Computed values

triclinic Hf<sub>2</sub>S<sub>2</sub>SeTe (space group P1), substitutional nitrogen on the sulfur site (site 2 of 4), 1 out of 8 by DFT-LDA (remark: doubtful: it includes the strain energy of another functional's geometry) => substitution energy 0.34 eV
triclinic Cd<sub>2</sub>ZnTe<sub>3</sub> (space group P1), substitutional copper on the zinc site (site 2 of 2), 1 out of 4 by MACE-MPA-0 (machine-learned potential) => substitution energy 0.75 eV
famatinite Cu<sub>3</sub>SbS<sub>4</sub> (space group I-42m), substitutional bismuth on the antimony site, 1 out of 4 by DFT (PBEsol) => substitution energy 0.13 eV
tetragonal Y<sub>2</sub>RuCo (space group P4/mmm), substitutional nickel on the cobalt site, 1 out of 8 by r2SCAN meta-GGA (remark: doubtful: the cells may be in different spin or electronic states, so their differences needn't come from the stated change) => substitution energy -2.29 eV
monoclinic Cd<sub>3</sub>SbClI<sub>2</sub> (space group Pm), substitutional bromine on the iodine site (2-fold site), 1 out of 8 by DFT (PBEsol) => substitution energy -0.28 eV
Fe3Ge (space group Fm-3m), Cr substituting for Fe (next to 8 Fe), 1 in 24 by r2SCAN meta-GGA (remark: doubtful: two programs disagree under PBEsol) => substitution energy 0.82 eV
SrTl2SnCl6 (space group R3), Br substituting for Cl (site 2 of 2), 1 in 18 by HSE06 hybrid DFT => substitution energy 0.32 eV
orthorhombic Pd<sub>2</sub>B (space group Pnnm), substitutional gallium on the boron site, 1 out of 8 by r2SCAN meta-GGA => substitution energy 0.51 eV
A-type Y2O3 (space group P-3m1), Cd substituting for Y, 1 in 18 by r²SCAN+D3(BJ) => substitution energy 8.61 eV
rhombohedral Ga<sub>5</sub>N<sub>2</sub>PAs<sub>2</sub> (space group R3m), substitutional tellurium on the arsenic site (site 2 of 2), 1 out of 8 by DFT (PBEsol) (remark: doubtful) => substitution energy 0.83 eV
tetragonal Al<sub>6</sub>As<sub>5</sub>Sb (space group P-4m2), substitutional phosphorus on the arsenic site (site 3 of 3), 1 out of 20 by HSE06 hybrid DFT (remark: doubtful: it includes the strain energy of another functional's geometry) => substitution energy -0.13 eV
monoclinic NaGeSbO<sub>5</sub> (space group C2/c), substitutional aluminum on the germanium site, 1 out of 6 by optB88-vdW (remark: doubtful: it includes the strain energy of another functional's geometry) => substitution energy -1.89 eV
orthorhombic YPt<sub>2</sub>Si (space group Pnma), substitutional germanium on the silicon site, 1 out of 8 by PET-OMat-S (machine-learned potential) => substitution energy 0.56 eV
NiAs-type TiS, substitutional bismuth on the titanium site, 1 out of 18 by SevenNet-l3i5 (machine-learned potential) => substitution energy 5.25 eV
orthorhombic La<sub>3</sub>ZnO<sub>6</sub> (space group Cmc2<sub>1</sub>), substitutional gallium on the zinc site, 1 out of 4 by PET-OMAD-S (machine-learned potential) => substitution energy -3.76 eV
cubic Ba<sub>2</sub>RuFeO<sub>6</sub> (space group Fm-3m), substitutional nitrogen on the oxygen site, 1 out of 24 by DFT (PBEsol) (remark: not the ground state; doubtful) => substitution energy 2.78 eV
Ca3IrNi6B2 (space group C2/m), Ga substituting for B, 1 in 6 by HSE06 hybrid DFT (remark: doubtful: it includes the strain energy of another functional's geometry) => substitution energy 1.16 eV
monoclinic Ru<sub>5</sub>CuAl<sub>6</sub> (space group C2/m), substitutional silicon on the aluminum site (next to 6 Al, 2 Cu and 6 Ru), 1 out of 12 by DFT (PBEsol) => substitution energy -0.57 eV
K4Cu2SbBi (space group Amm2), Sn substituting for Sb, 1 in 4 by PET-OMat-S (machine-learned potential) => substitution energy 1.19 eV
rhombohedral Cd<sub>5</sub>HgSe<sub>6</sub> (space group R3), substitutional antimony on the selenium site (site 3 of 4), 1 out of 12 by BEEF-vdW (remark: doubtful: it includes the strain energy of another functional's geometry) => substitution energy 2.14 eV
InSbSe, Te substituting for Sb (site 2 of 2) in a sheet, 1 in 12 by MACE-MPA-0 (machine-learned potential) => substitution energy -0.08 eV
tetragonal WGe<sub>2</sub> (space group I4/mmm), substitutional bismuth on the tungsten site, 1 out of 9 by TM (remark: doubtful: it includes the strain energy of another functional's geometry) => substitution energy 4.33 eV
monoclinic Ti<sub>2</sub>NbAl<sub>9</sub> (space group C2/m), substitutional tin on the aluminum site (site 2 of 5), 1 out of 27 by SCAN (remark: doubtful: it includes the strain energy of another functional's geometry) => substitution energy 0.32 eV
1T-TiS<sub>2</sub> (space group P-3m1), substitutional silver on the titanium site, 1 out of 9 by MACE-MPA-0+D3(BJ) (machine-learned potential) => substitution energy 5.32 eV